When an O atom (bonded to 2 In and 1 Ga; to 3 In and 1 Ga without the defect; 2.73 Å from the defect) at an O vacancy holding two H (charge 0; as two H on metals; the missing O was bonded to 3 In and 1 Ga; nearest metals In at 2.1 Å, Ga at 2.2 Å, In at 2.4 Å, In at 2.4 Å and Ga at 3.7 Å) in amorphous multicomponent oxide with In, Ga and Zn cations in a mole ratio of 3:2:1 is calculated with LAK on r²SCAN geometries (remark: such values missed their lab check; a learned potential made the glass), the ¹⁷O quadrupolar coupling constant C_Q is 3.88 MHz.